First-principles data

Task: estimate the PBEsol result for Zn2Pb5S5Se2 in Cm.
Answer: energy of formation -0.5 eV/atom

Task: estimate the optB88-vdW result for ordered Mg2Ga0.5In2.5 in P4/mmm (remark: doubtful: it includes the strain energy of another functional's geometry).
Answer: energy of formation -0.1 eV/atom

Q: What does LDA give for FePd2Co2Pt4 in Cm (remark: doubtful: it includes the strain energy of another functional's geometry)?
A: The energy of formation is 0.0 eV/atom.

Q: What does vdW-DF give for Cs2PdTe2 in Immm (remark: doubtful: it includes the strain energy of another functional's geometry)?
A: The energy of formation is -0.9 eV/atom.

Task: estimate the SevenNet-0 (machine-learned potential) result for Ti8P2Sb5As in Fmm2 (remark: doubtful: it relaxed to a cell whose proportions differ from the given one's by over 8%).
Answer: energy of formation -0.7 eV/atom

Q: What does PBEsol give for Y2Sc2BiTe3 in Cmmm?
A: The energy of formation is -1.2 eV/atom.

Task: estimate the r2SCAN result for ordered Sr2Ir2GaSn0.5Ge0.5 in I4mm.
Answer: energy of formation -0.6 eV/atom

When ZnSe (stilleite, F-43m) is measured, the formation enthalpy is -163 kJ/mol.
Q: What does LDA give for wurtzite ZnSe in P63mc (started as wurtzite) (remark: doubtful: it includes the strain energy of another functional's geometry)?
A: The energy of formation is -0.6 eV/atom.

Q: What does HSE06 give for InGa6P7 in R3?
A: The energy of formation is -0.5 eV/atom.

Q: What does PBEsol give for BaLaS2F in P4/nmm?
A: The energy of formation is -2.6 eV/atom.

Q: What does OFR2 give for BaMgO2 in P4/mmm?
A: The energy of formation is -2.1 eV/atom.

Task: estimate the PET-MAD-S 1.6 (machine-learned potential) result for SrCF in C2/m.
Answer: energy of formation -2.2 eV/atom

Task: estimate the HSE06 result for Co2AlGe in Fm-3m (remark: doubtful: it includes the strain energy of another functional's geometry).
Answer: energy of formation -0.3 eV/atom

Q: What does PBEsol give for CuInSeS in P-4?
A: The energy of formation is -0.5 eV/atom.

Q: What does PET-OMat-S (machine-learned potential) give for ordered Zr3Hg0.5Zn0.5 in Pm-3?
A: The energy of formation is -0.1 eV/atom.

Task: estimate the WC result for Pt2NiAl3 in P-4m2.
Answer: energy of formation -0.6 eV/atom